V6O13 (space group C2/m); r²SCAN, for the best-conducting or the mean polarisation (remark: above a zero of ε1 at 0.75 eV that is too damped to count); first plasmon energy E_p (best-conducting or mean polarisation) 10.10 eV
La4CO3 (space group Cmmm); r²SCAN, for the best-conducting or the mean polarisation (remark: above a zero of ε1 at 1.92 eV that is too damped to count); first plasmon energy E_p (best-conducting or mean polarisation) 12.10 eV
tetragonal Ga₃AuNd (space group I4mm, #107), wavelength: 300, thickness: 10; PBEsol, for the best-conducting or the mean polarisation (remark: above a zero of ε1 at 0.54 eV that is too damped to count); first plasmon energy E_p (best-conducting or mean polarisation) 13.20 eV
NiCu6Zn12 (space group R-3); r²SCAN+rVV10, for the best-conducting or the mean polarisation; first plasmon energy E_p (best-conducting or mean polarisation) 12.82 eV
Sc2PtGe (space group P21/m); r²SCAN, for the best-conducting or the mean polarisation (remark: above a zero of ε1 at 2.56 eV that is too damped to count); first plasmon energy E_p (best-conducting or mean polarisation) 13.84 eV
D022 TiAl3 (space group I4/mmm); r²SCAN, for the best-conducting or the mean polarisation (remark: above a zero of ε1 at 0.97 eV that is too damped to count); first plasmon energy E_p (best-conducting or mean polarisation) 16.69 eV
rhombohedral Zr₄InS₈ (space group R-3m, #166); r²SCAN, for the best-conducting or the mean polarisation; first plasmon energy E_p (best-conducting or mean polarisation) 0.89 eV
MnCo5Al4 (space group P4/mmm); r²SCAN, for the best-conducting or the mean polarisation (remark: above a zero of ε1 at 1.77 eV that is too damped to count); first plasmon energy E_p (best-conducting or mean polarisation) 18.44 eV